First-principles data

C<sub>8</sub>H<sub>12</sub>S<sub>4</sub> (space group P-1) by optB86b-vdW (remark: doubtful) -> electron band mass 2.70 m_e
pyrochlore lanthanum stannate, -3% uniaxial strain along [001], other dimensions held by PBEsol -> electron band mass 0.36 m_e
calcium thioaluminate (space group I422), +1.6% uniaxial strain along [100] by HSE06 -> electron band mass 0.46 m_e
Bi<sub>2</sub>PbTe<sub>2</sub>Se<sub>2</sub> (space group P2/m), +1.5% uniaxial strain along [100] by rev-vdW-DF2 (remark: doubtful: the gap is so narrow that the bands may be inverted) -> electron band mass 0.12 m_e
rhombohedral perovskite AlBiO<sub>3</sub>, +2.4% uniaxial strain along [11-20] by PBEsol -> electron band mass 0.38 m_e
ScCsSSe (space group R3m) by LDA -> electron band mass 0.46 m_e
Pb<sub>4</sub>SSe<sub>2</sub>Te (space group C2/m), +1.5% biaxial strain in the (001) plane, other dimensions held by rev-vdW-DF2 (remark: doubtful) -> electron band mass 0.13 m_e
calcium dicarbide (space group I4/mmm), -2.4% biaxial strain in the (110) plane by WC (remark: doubtful) -> electron band mass 0.41 m_e
MgPbS<sub>2</sub> (space group P3m1), at 2 GPa by PBEsol -> electron band mass 0.47 m_e
AlSc<sub>4</sub>AgSe<sub>8</sub> (space group P-42m), -1.2% uniaxial strain along [100] by r2SCAN -> electron band mass 3.33 m_e
CdSrCs<sub>2</sub>Sb<sub>2</sub> (space group P-4m2) by r2SCAN -> electron band mass 0.16 m_e
ScKS<sub>2</sub> (space group P6<sub>3</sub>/mmc) by r2SCAN -> electron band mass 0.74 m_e
ordered Mg<sub>0.25</sub>Cd<sub>0.75</sub>Te (space group P-4m2) by PBEsol -> electron band mass 0.09 m_e
Ag2Bi2ZrO4Se2 (space group I4/mmm), +0.75% biaxial strain in the (001) plane by mBJ -> electron band mass 0.29 m_e
ZnBeTe<sub>2</sub> (space group Pm), Pm order with 58% unlike pairs by r2SCAN -> electron band mass 0.40 m_e
helium (space group Fm-3m), at 4 GPa by LDA -> electron band mass 0.75 m_e
titanium orthosilicate (space group I-4m2) by r2SCAN (remark: doubtful) -> electron band mass 1.14 m_e
ZrAu<sub>3</sub>NaTe<sub>4</sub> (space group P-42m) by r2SCAN -> electron band mass 0.44 m_e
BeCd3S4 (space group I-42m), +1% uniaxial strain along [110] by AM05 -> electron band mass 0.18 m_e
Au<sub>2</sub>SiO<sub>3</sub> (space group P2<sub>1</sub>/m) by LDA -> electron band mass 1.05 m_e
CFN (space group Imm2), at 2 GPa by rVV10 -> electron band mass 0.79 m_e
MgCa<sub>5</sub>Te<sub>5</sub>S (space group Cm) by HSE06 (remark: doubtful) -> electron band mass 0.36 m_e
scheelite-type gadolinium(III) arsenate, on the lattice of GdTaO4 by r2SCAN -> electron band mass 1.40 m_e
Lu<sub>6</sub>TeO<sub>12</sub> (space group R-3), on the lattice of Sc6TeO12 by r2SCAN -> electron band mass 0.77 m_e